Computed values

| formula | space group | method | result | lab value |
|---|---|---|---|---|
| Rb3TlTe2 | Ibam | r2SCAN+rVV10 shifted to the HSE06 gap | long-wavelength index of refraction 2.33; optical dielectric constant 5.44; RI at 589 nm 2.72; Δn(λ → ∞) 0.113; refractive-index anisotropy at 589 nm 0.204; absorption threshold for vertical transitions at α = 1 μm⁻¹ 1.89 eV | - |
| monoclinic K3Bi2ScS6 | C2/m | r2SCAN shifted to the HSE06 gap+SOC | long-wavelength index of refraction 2.69; optical dielectric constant 7.25; RI at 589 nm 3.17; Δn(λ → ∞) 0.349; refractive-index anisotropy at 589 nm 0.667; absorption threshold for vertical transitions at α = 1 μm⁻¹ 2.34 eV | - |
| tetragonal perovskite KNbO3 | - | r2SCAN shifted to the HSE06 gap | long-wavelength index of refraction 2.17; optical dielectric constant 4.71; RI at 589 nm 2.25; Δn(λ → ∞) 0.092; refractive-index anisotropy at 589 nm 0.125; V_d 19 | KNbO3 (Amm2): electronic permittivity 4.69; KNbO3 (amorphous): refractive index 2.119 (barrier layer amorphised by He ion implantation, waveguide mode profiling); KNbO3 (orthorhombic, Amm2): size of the birefringence 0.1323 (single crystal, at 1064 nm) |
| pyrochlore La2Hf2O7 | - | r2SCAN shifted to the HSE06 gap | long-wavelength index of refraction 2.00; optical dielectric constant 4.00; RI at 589 nm 2.03; V_d 46; absorption threshold for vertical transitions at α = 1 μm⁻¹ 6.15 eV; calculated absorption onset energy minus bandgap 0.17 eV | - |
| 6H-perovskite Ba3InRu2O9 | - | r2SCAN shifted to the HSE06 gap | long-wavelength index of refraction 2.44; optical dielectric constant 5.95; RI at 589 nm 2.60; Δn(λ → ∞) 0.336; refractive-index anisotropy at 589 nm 1.203; absorption threshold for vertical transitions at α = 1 μm⁻¹ 1.82 eV | - |
| h-YFeO3 | P63cm | r2SCAN+U shifted to the HSE06 gap | long-wavelength index of refraction 2.06; optical dielectric constant 4.26; RI at 589 nm 2.14; Δn(λ → ∞) 0.071; refractive-index anisotropy at 589 nm 0.086; V_d 15 | YFeO3 (Pnma): size of the birefringence 0.034 (single crystal, n_a - n_b, light along c, wavelengths 1100-1800 nm; later compensator data somewhat smaller, polarization rotation spectrum) |
| orthorhombic Li5BSe4 | Pmmn | r2SCAN shifted to the HSE06 gap | long-wavelength index of refraction 2.12; optical dielectric constant 4.50; RI at 589 nm 2.21; Δn(λ → ∞) 0.068; refractive-index anisotropy at 589 nm 0.084; V_d 19 | - |
| cubic TlAg3ZrTe4 | P-43m | r2SCAN+rVV10 shifted to the HSE06 gap | long-wavelength index of refraction 2.74; optical dielectric constant 7.49; RI at 589 nm 3.13; absorption threshold for vertical transitions at α = 1 μm⁻¹ 2.61 eV; calculated absorption onset energy minus bandgap 0.38 eV; absorption threshold for vertical transitions at α = 10 μm⁻¹ 2.93 eV | - |
| tetragonal LaBiCu2O2Se2 | P4mm | r2SCAN shifted to the HSE06 gap+SOC | long-wavelength index of refraction 3.22; optical dielectric constant 10.4; RI at 589 nm 3.46; Δn(λ → ∞) 0.247; refractive-index anisotropy at 589 nm 0.272; absorption threshold for vertical transitions at α = 1 μm⁻¹ 0.84 eV | - |
| monoclinic MnP2O7 | P21 | r2SCAN+U shifted to the HSE06 gap | long-wavelength index of refraction 1.91; optical dielectric constant 3.63; RI at 589 nm 1.99; Δn(λ → ∞) 0.117; refractive-index anisotropy at 589 nm 0.156; V_d 13 | - |
| triclinic GaIBr | P1 | r2SCAN+rVV10 shifted to the HSE06 gap | long-wavelength index of refraction 2.09; optical dielectric constant 4.38; RI at 589 nm 2.21; Δn(λ → ∞) 0.147; refractive-index anisotropy at 589 nm 0.172; V_d 11 | - |
| Tl4TeSe | P21/m | r2SCAN+rVV10 shifted to the HSE06 gap | long-wavelength index of refraction 3.99; optical dielectric constant 15.9; RI at 589 nm 4.77; Δn(λ → ∞) 0.431; refractive-index anisotropy at 589 nm 0.766; absorption threshold for vertical transitions at α = 1 μm⁻¹ 1.16 eV | - |
| triclinic MoBrCl3 | P-1 | r2SCAN+U+rVV10 shifted to the HSE06 gap | long-wavelength index of refraction 2.29; optical dielectric constant 5.23; RI at 589 nm 2.87; Δn(λ → ∞) 0.444; refractive-index anisotropy at 589 nm 1.326; absorption threshold for vertical transitions at α = 1 μm⁻¹ 1.45 eV | - |
| monoclinic BiCdS2Br | C2/m | r2SCAN shifted to the HSE06 gap | long-wavelength index of refraction 2.73; optical dielectric constant 7.46; RI at 589 nm 2.99; Δn(λ → ∞) 0.263; refractive-index anisotropy at 589 nm 0.373; absorption threshold for vertical transitions at α = 1 μm⁻¹ 3.02 eV | - |
| cubic Cs2NiFe(CN)6 | Fm-3m | r2SCAN shifted to the HSE06 gap | long-wavelength index of refraction 1.75; optical dielectric constant 3.06; RI at 589 nm 1.77; V_d 48; absorption threshold for vertical transitions at α = 1 μm⁻¹ 6.94 eV; calculated absorption onset energy minus bandgap 1.64 eV | - |
| BaMgIrO6 | P312 | r2SCAN shifted to the HSE06 gap | long-wavelength index of refraction 2.75; optical dielectric constant 7.55; RI at 589 nm 1.96; Δn(λ → ∞) 0.115; refractive-index anisotropy at 589 nm 0.513; absorption threshold for vertical transitions at α = 1 μm⁻¹ 1.30 eV | - |